First-principles data

Task: estimate the r2SCAN with semicore states result for an In atom (bonded to 6 O at 2.09 to 2.32 Å) in amorphous In-Ga-Zn-O (In:Ga:Zn = 3:1:2) (sample 7, generated by quenching, no defect introduced) (remark: such values missed their lab check, which had only other elements; a learned potential made the glass).
Answer: indium-115 quadrupolar coupling C_Q 247 MHz

Task: estimate the HSE06 on r2SCAN geometries result for an In atom (bonded to 6 O; 3.80 Å from the defect) at an O vacancy (charge 0; the missing O was bonded to 3 In and 1 Zn; nearest metals In at 1.7 Å, In at 2.1 Å, Zn at 2.4 Å, In at 2.7 Å and Zn at 3.1 Å) in amorphous In-Ga-Zn-O (In:Ga:Zn = 4:2:3) (remark: such values missed their lab check, which had only other elements; a learned potential made the glass; it may ionize in a larger cell).
Answer: indium-115 quadrupolar coupling C_Q -127 MHz

Task: estimate the HSE06 on r2SCAN geometries result for an In atom (bonded to 5 O; to 6 O without the defect; 2.83 Å from the defect) at an O vacancy holding one H (charge +1; as H on metal; the missing O was bonded to 3 In and 1 Ga; nearest metals In at 2.2 Å, In at 2.3 Å, Zn at 2.8 Å, In at 2.8 Å and Ga at 3.3 Å) in amorphous In-Ga-Zn-O (In:Ga:Zn = 4:1:1) (remark: such values missed their lab check, which had only other elements; a learned potential made the glass).
Answer: indium-115 quadrupolar coupling C_Q 145 MHz

Task: estimate the r2SCAN with semicore states result for an In atom (bonded to 6 O at 2.07 to 2.38 Å) in amorphous In-Zn oxide (In:Zn = 2:1) (defect-free, quenched sample 2) (remark: such values missed their lab check, which had only other elements; a learned potential made the glass).
Answer: indium-115 quadrupolar coupling C_Q 156 MHz

Task: estimate the LAK on r2SCAN geometries result for an In atom (neighbours O at 2.06, 2.10, 2.20 and 2.28 Å; H at 1.80 Å; nearest metal Zn at 2.97 Å; 1.8 Å from the defect) at an O vacancy holding one H (charge +1; as H on metal; the missing O was bonded to 2 In and 2 Zn; nearest metals Zn at 2.0 Å, In at 2.3 Å, Zn at 2.4 Å, In at 2.5 Å and Zn at 2.9 Å) in amorphous In-Ga-Zn-O (In:Ga:Zn = 5:1:6) (remark: such values missed their lab check, which had only other elements; a learned potential made the glass).
Answer: indium-115 quadrupolar coupling C_Q -221 MHz and asymmetry parameter η of the electric field gradient tensor 0.42

Q: What does HSE06 on r2SCAN geometries give for an In atom (with a share of the trapped electrons; neighbours O at 2.11, 2.12 and 2.13 Å; nearest metal In at 2.68 Å; 2.64 Å from the defect) at an O vacancy holding one H (charge -1; as H on metal; the missing O was bonded to 1 In, 1 Ga and 1 Zn; nearest metals Ga at 1.8 Å, Zn at 1.9 Å, In at 2.6 Å, Ga at 2.8 Å and Ga at 3.4 Å) in low-density a-InGaZnO4 model with ρ = 5.53 g·cm⁻³ (remark: such values missed their lab check, which had only other elements; a learned potential made the glass; metals trap two of the electrons, and in HSE06 such forms are almost never as stable as charge +1)?
A: The indium-115 quadrupolar coupling C_Q is 332 MHz and the asymmetry parameter η of the electric field gradient tensor is 0.83.

Task: estimate the LAK on r2SCAN geometries result for an In atom (bonded to 5 O; to 6 O without the defect; 2.17 Å from the defect) at an O vacancy (charge 0; the missing O was bonded to 4 In; nearest metals In at 1.8 Å, In at 2.2 Å, In at 2.9 Å, In at 3.0 Å and In at 3.1 Å) in amorphous In2O3 (remark: such values missed their lab check, which had only other elements; a learned potential made the glass; it may ionize in a larger cell; includes a lasting rearrangement of the glass; the sign means little, as η is near 1).
Answer: indium-115 quadrupolar coupling C_Q -253 MHz

Task: estimate the DFT (r2SCAN) result for an In atom (bonded to 6 O; 3.24 Å from the defect) at an O vacancy holding two H (charge 0; as two H on metals; the missing O was bonded to 1 In, 1 Ga and 1 Zn; nearest metals Zn at 1.5 Å, Ga at 2.0 Å, In at 2.2 Å, Ga at 2.8 Å and Zn at 3.7 Å) in amorphous In-Ga-Zn-O (In:Ga:Zn = 2:1:1) (remark: such values missed their lab check, which had only other elements; a learned potential made the glass).
Answer: indium-115 quadrupolar coupling C_Q 193 MHz and asymmetry parameter η of the electric field gradient tensor 0.37

Q: What does LAK on r2SCAN geometries give for an In atom (bonded to 5 O at 2.07 to 2.20 Å) in amorphous In-Ga-Zn-O (In:Ga:Zn = 10:1:1) (sample 2, generated by quenching, no defect introduced) (remark: such values missed their lab check, which had only other elements; a learned potential made the glass)?
A: The indium-115 quadrupolar coupling C_Q is -159 MHz.

Q: What does DFT (r2SCAN) give for an In atom (bonded to 5 O and 1 H; to 6 O without the defect; 2.05 Å from the defect) at an O vacancy holding one H (charge +1; as H on metal; the missing O was bonded to 3 In and 1 Ga; nearest metals Ga at 1.8 Å, In at 2.3 Å, In at 2.4 Å, Ga at 3.2 Å and In at 3.3 Å) in amorphous In-Ga-O with In:Ga = 1:1 (remark: such values missed their lab check, which had only other elements; a learned potential made the glass)?
A: The indium-115 quadrupolar coupling C_Q is -167 MHz and the asymmetry parameter η of the electric field gradient tensor is 0.42.

Q: What does DFT (r2SCAN) give for an In atom (bonded to 5 O; to 6 O without the defect; 3.92 Å from the defect) at interstitial H (charge -1; as a hydroxyl; nearest metals In at 2.6 Å, In at 2.6 Å, In at 2.7 Å, Ga at 2.8 Å and Ga at 2.9 Å) in amorphous In-Ga oxide (In:Ga = 3:1) (remark: such values missed their lab check, which had only other elements; a learned potential made the glass; it may ionize in a larger cell; metals trap two of the electrons, and in HSE06 such forms are almost never as stable as charge +1; the sign means little, as η is near 1)?
A: The indium-115 quadrupolar coupling C_Q is -255 MHz and the asymmetry parameter η of the electric field gradient tensor is 0.95.

Task: estimate the HSE06 on r2SCAN geometries result for an In atom (bonded to 6 O; 2.95 Å from the defect) at interstitial H (charge -1; as a hydroxyl; nearest metals Zn at 2.5 Å, In at 2.7 Å, Zn at 2.7 Å, In at 3.0 Å and Ga at 3.1 Å) in amorphous In-Ga-Zn-O (In:Ga:Zn = 2:2:1) (remark: such values missed their lab check, which had only other elements; a learned potential made the glass; metals trap two of the electrons, and in HSE06 such forms are almost never as stable as charge +1).
Answer: indium-115 quadrupolar coupling C_Q -241 MHz

Q: What does r2SCAN with semicore states give for an In atom (bonded to 6 O at 2.10 to 2.49 Å) in amorphous In-Zn-O with In:Zn = 1:1 (sample 3, generated by quenching, no defect introduced) (remark: such values missed their lab check, which had only other elements; a learned potential made the glass)?
A: The indium-115 quadrupolar coupling C_Q is -245 MHz.

Q: What does HSE06 on r2SCAN geometries give for an In atom (bonded to 6 O at 2.06 to 2.36 Å) in amorphous In-Zn-O with In:Zn = 5:1 (sample 1, generated by quenching, no defect introduced) (remark: such values missed their lab check, which had only other elements; a learned potential made the glass)?
A: The indium-115 quadrupolar coupling C_Q is -270 MHz.

Task: estimate the LAK on r2SCAN geometries result for an In atom (bonded to 5 O; 3.66 Å from the defect) at interstitial H (charge +1; as a hydroxyl; nearest metals Ga at 2.3 Å, Zn at 2.4 Å, Zn at 2.5 Å, Zn at 2.6 Å and In at 3.1 Å) in amorphous In-Ga-Zn-O (In:Ga:Zn = 1:1:2) (remark: such values missed their lab check, which had only other elements; a learned potential made the glass; the sign means little, as η is near 1).
Answer: indium-115 quadrupolar coupling C_Q 84 MHz

Q: What does DFT (r2SCAN) give for an In atom (bonded to 5 O; 3.74 Å from the defect) at interstitial H (charge +1; as a hydroxyl; nearest metals Ga at 2.5 Å, Ga at 2.5 Å, Ga at 2.7 Å, Ga at 2.8 Å and Ga at 3.1 Å) in amorphous In-Ga oxide (In:Ga = 1:5) (remark: such values missed their lab check, which had only other elements; a learned potential made the glass)?
A: The indium-115 quadrupolar coupling C_Q is -323 MHz and the asymmetry parameter η of the electric field gradient tensor is 0.86.